rVV10 run on Ge2Bi2Se5 (space group R3m, No. 160) (remark: without LO-TO splitting) finished: highest optical phonon frequency at Γ = 195 cm^-1